Simulation summary

free-standing (100) slab of nonpolar orthorhombic (Pbcn) HfO2 with 6 cation layers, planes indexed using lattice constants 4.9, 5.7, 5.2 Å, after adsorption of 1 HF on each face of the 30 Å² cell; one-shot HSE06 on r²SCAN+rVV10 orbitals and geometries (remark: this method missed its lab check; sensitive to the arrangement of H; the k-mesh can miss a band edge); ionisation energy from the bulk band edge (mean of both faces) 9.11 eV
a free-standing (001) film of 6 cation layers cut from polar orthorhombic (Pca21) Hf0.5Zr0.5O2, polar axis c, Hf and Zr in alternate planes, with 1 × (3 O replaced by 2 N) on each face per 26 Å² cell, faces named by its polarization as cut; one-shot HSE06 on r²SCAN+rVV10 orbitals and geometries (remark: not checked against measurements; the film left that phase as it relaxed, and what it became depends on the search; the k-mesh can miss a band edge); IP of the P+ surface 7.27 eV; ionisation energy I of the surface with negative bound charge 7.05 eV; EA (positive polar face) 2.90 eV; depth of the conduction band minimum below the vacuum level of the negative polar face 2.68 eV; calculated energy band gap (counting any surface states) 4.37 eV